monoclinic Ga3AsP2O12 [No. 5] by SevenNet-0+D3(BJ) (machine-learned potential) -> heat of formation -1.97 eV atom⁻¹
orthorhombic boron nitride [No. 42] by rSCAN (remark: doubtful: it includes the strain energy of another functional's geometry) -> heat of formation -1.44 eV atom⁻¹; vs measured: BN (hexagonal (graphite-like), P63/mmc): formation enthalpy -254 kJ/mol
trigonal CdZrCSe [No. 156] by DFT-PBE -> heat of formation 0.03 eV atom⁻¹
rhombohedral TiSn2S3Se3 [No. 146] by SevenNet-0+D3(BJ) (machine-learned potential) -> heat of formation -0.75 eV atom⁻¹
WC-type TaC [P-6m2] by PET-OMat-S (machine-learned potential) -> heat of formation -0.23 eV atom⁻¹; vs measured: TaC (Fm-3m): formation enthalpy -35 kcal/mol, or -0.759 eV/atom (298 K)
monoclinic tantalum diarsenide [No. 12] by DFT-PBEsol -> heat of formation -0.52 eV atom⁻¹
orthorhombic dinickel germanide by SevenNet-l3i5 (machine-learned potential) -> heat of formation -0.33 eV atom⁻¹; vs measured: formation enthalpy -0.3804 eV/atom
monoclinic NiPd3GeSi3 [No. 6] by DFT-PBEsol -> heat of formation -0.56 eV atom⁻¹
AlIn2GaAsP3 [Cm] by PET-OMat-S+D3(BJ) (machine-learned potential) -> heat of formation -0.30 eV atom⁻¹
orthorhombic Cd3ZnS2Se2 [No. 35] by DFT (LDA) -> heat of formation -0.63 eV atom⁻¹
rhombohedral Al3InO6 (aluminum indium oxide) [No. 146] by DFT (LDA) -> heat of formation -2.94 eV atom⁻¹
tetragonal Ba2Sr2HfNbTi2O12 [No. 115] by DFT-PBE (remark: doubtful: it includes the strain energy of another functional's geometry) -> heat of formation -3.20 eV atom⁻¹